Simulation summary

orthorhombic PdSiZr (Pnma, orthorhombic), (001) face by r2SCAN => surface energy 2.1 J/m2
Ca3Ni4Ge4 (Immm), (114) surface, no spin by r2SCAN => surface energy 1.1 J/m2
hexagonal CrAs (chromium monoarsenide) (P6$_3$/mmc, hexagonal), (10-10) face by r2SCAN => surface energy 1.4 J/m2
MnIr2 (Cm), (10-1) surface by r2SCAN => surface energy 2.5 J/m2
hexagonal Cu$_4$LaSc (P6/mmm, hexagonal), (0001) face by r2SCAN+rVV10 => surface energy 1.4 J/m2
rhombohedral Bi$_3$Sb (R3m, rhombohedral), (11-20) face by r2SCAN+rVV10 (remark: perhaps lowered by a distortion) => surface energy 0.6 J/m2
monoclinic HfO$_5$Te (Cc, monoclinic), (111) face by r2SCAN+rVV10 => surface energy 1.2 J/m2
rhombohedral Sc$_3$Te$_4$ (R3m, rhombohedral), (0001) face by r2SCAN+rVV10 => surface energy 0.1 J/m2
trigonal BaO$_6$PdTe (P312, trigonal), (10-11) face by r2SCAN (remark: may be polar) => surface energy 1.0 J/m2
hexagonal NaPd$_6$Si$_4$ (P-6m2, hexagonal), (10-11) face by r2SCAN => surface energy 1.1 J/m2
monoclinic Al$_2$AsMn$_2$ (C2/m, monoclinic), (11-1) face by r2SCAN => surface energy 0.8 J/m2
Pd3Pt2 (I4/mmm), (103) surface by PBEsol => surface energy 1.9 J/m2
wurtzite cadmium monosulfide (P6$_3$mc, hexagonal), (11-20) face by r2SCAN+rVV10 => surface energy 0.6 J/m2
4H-metallic silver (P6$_3$/mmc, hexagonal), (20-21) face by r2SCAN => surface energy 1.0 J/m2; vs lab value: Ag (Fm-3m): mean surface energy = 1.14 J/m² (crystal-vapor)
monoclinic BiSc$_6$Se$_3$ (P2$_1$/m, monoclinic), (20-3) face by r2SCAN => surface energy 0.8 J/m2
tetragonal LaPt$_2$Si$_2$ (P4/nmm, tetragonal), (111) face by r2SCAN => surface energy 1.3 J/m2